Calculated properties

When an O atom (neighbours Zn at 1.92 Å (which has 4 O), Zn at 1.95 Å (4 O), In at 2.02 Å (5 O)) in amorphous In-Ga-Zn oxide (In:Ga:Zn = 1:1:2) (defect-free, quenched sample 5, 1 eV broadening, energy scale calibrated to ZnO's measured peak) is calculated with r²SCAN with a full core hole (remark: not checked against measurements; a learned potential made the glass), the O K-edge σ_abs at peak 1 of 4 is 0.68 Mb, the O K-edge XAS peak cross-section (peak 2 of 4) is 0.67 Mb, the photoabsorption cross-section σ at the 3rd of 4 O K-edge peaks is 0.74 Mb and the photoabsorption cross-section σ at O K-edge peak 4 of 4 is 0.47 Mb.

When one Ar atom in a-CaMgSi2O6 (at one cell's bottleneck, in a ring of 2 Mg, 4 Si and 6 O atoms, centred 1.27 Å from the nearest atom of the undisturbed glass, closest contact Ar to O 2.69 Å) is calculated with transition-state theory on r²SCAN+rVV10 (remark: not checked against measurements; a learned potential made the glass; bonds of the glass change; the top is approximate, as no saddle converged; uncertain by an order of magnitude or more; a real film may be far more permeable), the common logarithm of that cell's permeation coefficient in mol/(m s Pa) for a dilute gas at 25 °C is -51.4, the common logarithm of that cell's permeation coefficient in mol/(m s Pa) for a dilute gas at 200 °C is -37.5, the common logarithm of that cell's permeation coefficient in mol/(m s Pa) for a dilute gas at 400 °C is -30.5 and the common logarithm of that cell's permeation coefficient in mol/(m s Pa) for a dilute gas at 900 °C is -23.3.

We ran HSE06-D3(BJ)//r²SCAN+rVV10 on the etch step *AlF2 + *O + HF(g) + H2O(g) → *AlF2-F + *O-H + H2O(g) (HF splitting its H-F bond over AlF2 and O, with H2O as the proton's relay) on alpha-Al2O3(0001) bearing 5.1 terminal F/nm² and 5.1 bridging F/nm² after fluorination (1.37 nm² supercell) (remark: not checked against measurements) and found that its ΔE_rxn (separated reactants → separated products, best site found) is -0.66 eV.

We ran rev-vdW-DF2 on the band of the bend of GeH bonded to three Ge (8 modes per cell) at the reacting site after the step Ge-H* + Hf(NMe2)4 → Ge-Hf(NMe2)3* + HNMe2 on Ge(111) with a full monolayer of H in on-top sites (1.2 nm² supercell) (remark: the product may have lower forms) and found that its intensity-weighted band centre (harmonic) is 539 cm-1.

When Pd_Zn in zincite (ZnO) (charge 0, spin 1, about Cs symmetry, nucleus: O with 3 Zn at 1.97 Å and 1 Pd at 2.14 Å, 2.14 Å from the atom with the most spin, mean of 2 alike) is calculated with r²SCAN on HSE06 geometries (remark: in a test radical the isotropic part was over 25% off the all-electron value), the isotropic part of the ¹⁷O hyperfine tensor is -38.5 MHz and the ¹⁷O anisotropic hfi parameter (A∥ − a)/2 is -13.8 MHz.

We ran r²SCAN on r²SCAN+rVV10 geometries on the reaction Al-O + NH3 → Al-NH2 + H-O of one molecule with one Al-O bond in a-LaAlO3 (at one 1.78 Å bond picked for a low transition state and for a low product, with the attacked Al bonded to 4 O, and the leaving O to 3 Al and 1 La at angles of 91°, 92° and 175° to the bond) (remark: the same calculation in r2SCAN+rVV10 missed its lab check on reaction energies; a learned potential made the glass; other bonds change too; the search is unsure in glasses with a metal) and found that its reaction energy relative to the gas-phase molecule and the pristine glass (negative = exothermic) is 0.20 eV.

We ran HSE06 on r²SCAN geometries on an O atom (bonded to 2 In and 1 Ga; 2.53 Å from the defect) at an O vacancy (charge 0; the missing O was bonded to 4 In; nearest metals In at 1.8 Å, In at 2.1 Å, In at 2.3 Å, In at 2.7 Å and Ga at 3.7 Å) in amorphous In-Ga oxide (In:Ga = 2:1) (remark: such values missed their lab check; a learned potential made the glass) and found that its ¹⁷O NMR quadrupolar coupling parameter C_Q is 5.16 MHz.

When the etch step (*N)Si(OH)3 + H2O(g) → *NH + Si(OH)4(g) (H2O breaking the last Si-N back bond; once the site has reacted with 2 H2O) on β-Si3N4(0001) surface with 6.0 OH groups and 6.0 NH groups per nm² (1.50 nm² supercell) is calculated with rev-vdW-DF2//r²SCAN+rVV10 (remark: r2SCAN+rVV10 missed its lab check on barriers; the reference surface relaxed to a lower form; the surface is metastable, as it has a lower form), the intrinsic activation barrier (referenced to the adsorbed reactants) is 1.80 eV, the saddle-point energy relative to the separated-reactant asymptote is 1.18 eV and the ΔE‡_rev (adsorbed products → TS) is 2.28 eV.

When the band of the symmetric C-H stretch of CH3 bonded to O (the lower in wavenumber of 2 such; one mode per cell) at the reacting site after the step O-H* + O-Hf(OMe)3* → (O)2Hf(OMe)2* + MeOH (earlier: Hf(OMe)4 monomer binds at O-H and loses OMe as MeOH) on amorphous SiO2 with a surface OH density of 4.1 nm⁻² (1.5 nm² supercell) is calculated with DFT-PBEsol (remark: not checked against measurements; one small patch, and a learned potential made the glass; the product may have lower forms), the surface-normal component of the infrared intensity per cell is 7.1 km/mol.

When a surface Ta atom (bonded to H and 10 Ta; level with the adsorbate-free surface's top heavy atom) beside reacted SiMe2(NMe2)2 (split into C4H12NSi (on Ta), C2H5N (on Ta) and H (on Ta)) on bare Ta(110) slab (surface concentration Γ = 0.81 nm⁻²) is calculated with r²SCAN ΔSCF on r²SCAN+rVV10 geometries (remark: its lab check passed, but had no case like this; other products may be lower), the BE(Ta 4f7/2) relative to the Fermi edge with single-line experimental calibration is 21.91 eV, the Ta 4f7/2 binding energy shift relative to the substrate peak is 0.35 eV, the initial-state part of BE(Ta 4f7/2) − BE(substrate Ta 4f7/2) is 0.44 eV and the Ta 4f7/2 core-level shift from the substrate line (final-state part only) is -0.09 eV.

We ran r²SCAN+rVV10//rev-vdW-DF2 on the transfer of one hydrogen atom from NH3* to the surface, leaving NH2*, on Rh(211) initially covered with 1.7 Cp rings/nm² (1.78 nm² surface supercell) (remark: the same calculation in rev-vdW-DF2 missed its lab check on clean surfaces' barriers; the search may have missed a lower arrangement of the layer; any barrier to entering the layer is left out; the slab's lower magnetic state isn't used) and found that its TS energy vs. gas-phase reactant is -0.31 eV.

We ran r²SCAN with semicore states on an O atom (bonded to 3 In and 1 Zn at 1.94 to 2.44 Å) in In-Ga-Zn oxide (amorphous, 2:1:3 metal atomic ratio) (pristine structure from quench run 7) (remark: such values missed their lab check; a learned potential made the glass) and found that its ¹⁷O NMR quadrupolar coupling parameter C_Q is 4.24 MHz.

We ran r²SCAN+rVV10 on the reaction SbH* → Sb* + H* (decomposition of an adsorbed fragment; the group's H moves to a surface Ge atom that is two bonds from its site) bridging the two atoms of one dimer (Ge and Ge) on Ge-capped Si(001)-(2×1) surface, otherwise clean (2.36 nm² surface cell) and found that its saddle-point distance R(H···Ge) of the bond formed in the reaction is 1.64 Å, its TS bond length of the scissile Sb-H bond is 2.53 Å and its lower bound on the imaginary barrier frequency ω‡ is 434 cm-1.

We ran harmonic transition-state theory on RPBE//rev-vdW-DF2 on the reaction IrO(Cp)* → IrO* + (Cp)* on Ir(111) (remark: an adsorbate's ring lies on the surface, and has nearly left its metal) and found that its log10(k_1/s⁻¹), forward step, T = 200 °C is 7.5, its log10(k_1/s⁻¹), forward step, T = 300 °C is 8.4 and its log10(k_1/s⁻¹), forward step, T = 400 °C is 9.1.

When IrO2(110) in P42/mnm (rutile-type, O atom 1.15 Å beneath the top atom of a 15.9 Å slab with two oxygen-terminated surfaces, cut across a 0.74 Å interlayer gap, geometry optimized in the 1×1 cell) is calculated with DFT (r2SCAN) (remark: may be of another magnetic state), the out-of-plane displacement Δz from the bulk site (positive outward) is 0.04 Å, the in-plane shift Δr_∥ from the bulk lattice site is 0.00 Å, the Bader charge is -0.92 e and the d_min(O-Ir) is 1.959 Å.

When Zn replacing Cu at the (211) twin in θ CuAl2 (areal solute density 1/0.74 nm⁻²) is calculated with RPBE (remark: not checked against measurements), the Rice-Wang change in cleavage work per impurity atom (negative when embrittling), impurity at its minimum-energy site on either cleaved surface is -0.26 eV.

When the reaction AlH3(N(CH3)3)* → AlH2(N(CH3)3)* + H* on Al/Ru-terminated RuAl(110) is calculated with optB88-vdW//rev-vdW-DF2 (remark: this method puts whole depositions too far uphill), the reaction energy at infinite separation of the adsorbed species is -0.22 eV.

When an In atom (bonded to 4 O and 1 H; to 4 O without the defect; 1.95 Å from the defect) at an O vacancy holding one H (charge -1; as H on metal; the missing O was bonded to 3 In; nearest metals In at 1.7 Å, In at 1.9 Å, In at 2.2 Å, In at 3.3 Å and In at 3.7 Å) in amorphous In-Zn oxide (In:Zn = 2:1) is calculated with HSE06 on r²SCAN geometries (remark: such values missed their lab check, which had only other elements; a learned potential made the glass; it may ionize in a larger cell; metals trap two of the electrons, and in HSE06 such forms are almost never as stable as charge +1), the ¹¹⁵In NMR quadrupolar coupling parameter C_Q is -262 MHz.

We ran ωB97M-V/C-PCM//B3LYP-D4 on Si-C scission in Si(OH)3-C6H5 by H3O⁺-mediated hydrolysis in water, modelling a low-k film before or after plasma exposure (3 more waters included explicitly, 1 mol dm⁻³ etchant, proceeds directly with no adduct) (remark: this method missed its lab check; probably too high, as the hydronium must stay beside the bond) and found that its G(reactant complex) − G(separated reactants) at 25 °C is 26.0 kJ mol⁻¹, its Gibbs energy at 25 °C of the hydrogen-transfer transition state TS1 with respect to the infinitely separated reactants is 127.0 kJ mol⁻¹, its Gibbs free energy of the intermediate (bond intact) relative to the separated reactants at 25 °C is 86.2 kJ mol⁻¹, its Gibbs energy of the second transition state relative to the separated reactants (Si-O forms and Si-C breaks, 25 °C) is 94.2 kJ/mol and its Gibbs energy ΔG of the post-reactive complex relative to the reactants at infinite separation (25 °C) is -46.4 kJ mol⁻¹.

We ran DFT (r2SCAN) on WC in P-6m2 (WC-type structure, in hydrostatic tension) and found that its ΔV/V_0 at an average linear strain of 0.8% is 2.4 %, its ΔV/V_0 at an average linear strain of 2% is 6.1 %, its ΔV/V_0 at an average linear strain of 4% is 12.5 %, its ΔV/V_0 at an average linear strain of 6% is 19.1 %, its ΔV/V_0 at an average linear strain of 8% is 26.0 % and its ΔV/V_0 at an average linear strain of 10% is 33.1 %.

We ran LAK on r²SCAN geometries on a Ga atom (bonded to 5 O; 3.78 Å from the defect) at an O vacancy (charge 0; the missing O was bonded to 3 Ga; nearest metals Ga at 1.5 Å, Ga at 1.6 Å, Ga at 2.1 Å, Ga at 3.2 Å and Ga at 3.4 Å) in amorphous Ga2O3 (remark: such values missed their lab check; a learned potential made the glass; the sign means little, as η is near 1) and found that its ⁷¹Ga C_Q is -9.8 MHz.

When the (S_N–V_Ga) defect complex in wurtzite GaN (charge 0, spin 1, about C1 symmetry, nucleus: Ga with 4 N at 1.93 to 1.97 Å, 1.93 Å from the atom with the most spin) is calculated with PBEsol on HSE06 geometries, the ⁶⁹Ga nuclear quadrupole coupling eQV_zz/h is 15.5 MHz and the ∫(ρ↑ − ρ↓) dV over the atom's Voronoi cell is -0.003 electrons.

When the transition state for the gas-phase ligand-exchange reaction ReCl5 + BH3 → ReHCl4 + BH2Cl (on the triplet potential energy surface, elementary step 1 of 2) is calculated with ωB97X-V, the scissile Re–Cl bond distance is 2.24 Å, the Mayer bond index of the Re-Cl bond that the reaction cleaves is 1.04, the scissile B–H bond distance is 1.20 Å, the Mayer bond index of the B-H bond that the reaction cleaves is 0.90, the Re–H separation for the bond created by the reaction is 2.93 Å and the Re-H Mayer bond order (bond formed by the reaction) is 0.07.

When Si on Ga's site with added H near the interface of Al2O3 on cation-terminated In0.5Ga0.5As(001) (3.7 Å into the In0.5Ga0.5As from interface 1, the upper cation-terminated (001) face of In0.5Ga0.5As against Al2O3) is calculated with TASK (remark: one site in one model; the passivant doesn't stay bonded at the defect; includes a wider rearrangement of the stack; the same calculation in HSE06 missed its lab check), the (+2/0) charge transition level above the VBM of In0.5Ga0.5As is 0.22 eV.

We ran binary-encounter-Bethe (BEB) theory on G0W0 levels//ωB97X-D3(BJ) on gaseous Ru(O2CH)2 (name: bis(formato)ruthenium) (remark: not checked against measurements) and found that its maximum total EI cross section is 16.1 Å² and its electron energy at the ionization cross section maximum is 90 eV.

We ran B3LYP-D4/C-PCM on the second intermediate in the aqueous cleavage of the Si-N bond of Si(NH2)2(OH)-N(SiH3)2 (a cluster model of silicon nitride) by two HF (3 further explicit waters, etchant at 1 mol/L, its parts already together, associative path; at this point: adduct) and found that its length of the Si–N bond to the leaving group is 1.743 Å, its new-bond length d(Si–F) is 1.644 Å and its angle between the newly formed bond and the leaving-group bond is 115 degrees.

When Ti_i in ZrSi2 in Cmcm is calculated with DFT (r2SCAN), the q_Bader(Ti) is 0.90 e, the magnetic moment on the Ti atom is 0 μ_B, the relaxation volume is 24.0 Å³, the d_min(Ti-Si) is 2.33 Å and the d_min(Ti-Zr) is 2.85 Å.

We ran r²SCAN+rVV10 on Mg/Ta co-doped tetragonal Hf0.5Zr0.5O2 (P42/nmc) with 3.12% Mg and 6.25% Ta on the cation sites (cell and ions relaxed to zero stress, single Zr15Hf14Ta2MgO64 SQS cell) (remark: not checked against measurements; the tetragonal cell is distorted, and is tetragonal only on average) and found that its pseudocubic lattice parameter, shortest axis is 5.064 Å, its intermediate pseudo-cubic cell parameter is 5.065 Å and its longest pseudocubic lattice constant is 5.191 Å.

When an ordered monolayer of the silanetriol C12H25F3O3Si (O-H* + R-Si(OH)3 → O-Si(OH)2R* + H2O, R = 12,12,12-trifluorododecyl) on 4H-SiC(0001), with one OH on each top Si atom (4.07 molecules/nm², 1 per cell) is calculated with BEEF-vdW on rev-vdW-DF2 geometries (remark: this kind of calculation missed its lab check; on the hexagonally stacked one of this polytype's two terraces; such changes were mostly too negative; the silanes aren't cross-linked; the uncoated slab has two close forms, which differ in work function), the work function change upon coating (vacuum level shift, no band bending) is 2.44 eV.

We ran rev-vdW-DF2 on an ordered monolayer of the alkyne C8H6 (R-C≡CH → RCC* + ½ H2, R = phenyl) on pristine NiAl(110) (remark: this kind of calculation missed its lab check) and found that its surface coverage giving the lowest energy per molecule, out of 3.46 and 4.33 is 3.46 molecules/nm².

When an In atom (with a share of the trapped electrons; neighbours O at 2.13, 2.14, 2.14, 2.19 and 2.38 Å; nearest metal Zn at 2.88 Å; 2.39 Å from the defect) at an O vacancy holding one H (charge -1; as H on metal; the missing O was bonded to 2 In, 1 Ga and 1 Zn; nearest metals In at 1.7 Å, Ga at 2.0 Å, In at 2.4 Å, Zn at 2.7 Å and Zn at 3.4 Å) in amorphous InGaZnO4 with a low mass density of 4.75 g cm⁻³ is calculated with LAK on r²SCAN geometries (remark: such values missed their lab check, which had only other elements; a learned potential made the glass; it may ionize in a larger cell; metals trap two of the electrons, and in HSE06 such forms are almost never as stable as charge +1), the ¹¹⁵In NMR quadrupolar coupling parameter C_Q is 168 MHz and the quadrupolar asymmetry is 0.08.

When an N dangling bond (backed by two Ga and one Al) near the interface of Si3N4 on the polar faces of Al0.25Ga0.75N (0.8 Å into the Al0.25Ga0.75N from interface 2, the N face, (000-1), of Al0.25Ga0.75N against Si3N4, total charge 0, reaction: N-H + H′2 → N-H′ + HH′) is calculated with r²SCAN+rVV10 (remark: one path at one site in one model; more than one step, with one saddle converged; not checked against measurements), the transition-state energy relative to the isolated neutral passivated site and gas-phase H2 is 1.77 eV.